| Compound | Symmetry | System | measured | Functional | Remark | Result |
|---|---|---|---|---|---|---|
| hexagonal HfTaSi | P-62m, no. 189 | - | - | r2SCAN | - | computed E_gap 0.0 eV |
| tetragonal thorium germanate | I41/a, no. 88 | - | - | DD-r²SCANH with spin-orbit coupling | - | computed E_gap 7.2 eV |
| rhombohedral Na2NiPdF6 | R3, no. 146 | - | - | r2SCAN | - | computed E_g^dir 2.29 eV |
| Ca6PbSn2 | P-3m1 | - | - | r2SCAN | - | average volume per atom 36 Å3/atom |
| α-zirconium nitride bromide | - | - | - | HSE06 | - | computed E_gap 2.9 eV |
| Rb2CrO4 | C2/m | - | Rb2CrO4 (Pnma): formation enthalpy = -338 kcal/mol (298 K) | r2SCAN | - | formation enthalpy -2.1 eV/atom |
| cubic Ti3Bi | Pm-3n, no. 223 | - | - | r2SCAN | - | largest site-resolved magnetic moment 0.62 Bohr magnetons; saturation magnetization 0.41 T; magnitude of the spin polarization at the Fermi level 2 %; magnetic energy difference ΔE = E_other − E_FM (lowest-energy other order) 23 meV per magnetic atom |
| cubic perovskite potassium tantalum oxide | - | - | - | r²SCANh | - | magnetization M 0.0 μB per atom |
| trigonal NaLiCoS2 | P3m1, no. 156 | - | - | HSE06 | - | computed E_g^dir 3.24 eV; density ρ 2.79 g cm⁻³ |
| hexagonal CaPt2B | P6222, no. 180 | - | - | r2SCAN | - | magnetization M 0.0 μB per atom |
| hexagonal Mn3Rh3GaSi2 | P-62m, no. 189 | - | - | PBE | - | magnetization M 1.2 μB per atom |
| Gd2Co7-type La2Co7 | - | - | La2Co7 (P63/mmc): saturation moment per atom = 0.733 μB | r2SCAN | - | largest site-resolved magnetic moment 1.88 Bohr magnetons; saturation magnetization 0.81 T; magnitude of the spin polarization at the Fermi level 69 % |
| Na2ZrO3 | C2/m | - | - | HSE06 | - | computed E_g^dir 6.13 eV |
| triclinic TCCA | P1, no. 1 | - | - | r²SCAN+D4 | - | formation enthalpy -0.3 eV/atom |
| rhombohedral Li3BeBrF4 | R3m, no. 160 | - | - | r2SCAN | - | density ρ 2.47 g cm⁻³ |
| Rb2NaGaBi2 | Ibam | - | - | r²SCAN+rVV10 | - | density ρ 5.24 g cm⁻³; formation energy with respect to competing phases -22 meV/atom; E_coh 2.29 eV/atom |
| tetragonal Ga4SiS4 | I-4, no. 82 | - | - | HSE06 | - | computed E_g^dir 3.08 eV |
| hexagonal Co3InGe2 | P6/mmm, no. 191 | - | - | r2SCAN | - | average volume per atom 14 Å3/atom |
| perovskite mercury titanate | R-3c, no. 167 | - | - | r2SCAN | - | incompressibility 205 GPa |
| tetragonal BaGa2F8 | P4/mmm, no. 123 | - | - | r²SCAN+rVV10 | - | formation enthalpy -3.3 eV/atom |
| monoclinic AgZnF5 | C2/c, no. 15 | - | - | r2SCAN | - | magnetization M 0.0 μB per atom |
| LiYSF2 | Cmcm | - | - | r2SCAN | - | density ρ 4.17 g cm⁻³; E_coh 5.34 eV/atom |
| rhombohedral K2Fe5O10 | R3, no. 146 | - | - | r²SCAN+U | - | average volume per atom 12 Å3/atom |
| cubic SmAg2In | Fm-3m, no. 225 | - | - | r2SCAN | 4f moments left out | magnetization M 0.0 μB per atom |
| triclinic cobalt hexafluorozirconate | P-1, no. 2 | - | - | PBEsol+U+V (U and V by linear response) | - | highest PBEsol+U+V on-site magnetic moment 2.65 Bohr magnetons |
| orthorhombic La2InSn2 | Immm, no. 71 | - | - | r2SCAN | - | density ρ 6.85 g cm⁻³; E_coh 4.13 eV/atom |
| tetragonal Fe3Co4Si | P4/nmm, no. 129 | - | - | r2SCAN | - | density ρ 7.99 g cm⁻³; formation energy with respect to competing phases 6 meV/atom; E_coh 5.01 eV/atom; electronic density of states at the Fermi level N(E_F) 0.25 per eV per atom |
| cubic Ba2ZrGeO6 | Fm-3m, no. 225 | gap: HSE06 | - | the Bethe-Salpeter equation (on r²SCAN's bands) | - | Bethe-Salpeter binding energy E_b of the first singlet exciton 0.646 eV; offset above S_1 of the lowest singlet exciton that is not optically dark 513 meV; ΔE_ST 160.5 meV |
| Ba2YMoO6 | Fm-3m | - | - | r2SCAN | - | computed E_gap 0.0 eV |
| tetragonal TlPb3O4 | P4mm, no. 99 | - | - | r2SCAN | - | formation enthalpy -1.0 eV/atom |
| YCuW2O8 | P-1 | - | - | r2SCAN | - | density ρ 6.97 g cm⁻³; formation energy with respect to competing phases 20 meV/atom; E_coh 6.33 eV/atom |
| orthorhombic LiCaVO4 | I212121, no. 24 | - | - | r²SCAN+U | - | density ρ 3.17 g cm⁻³; formation energy with respect to competing phases 24 meV/atom |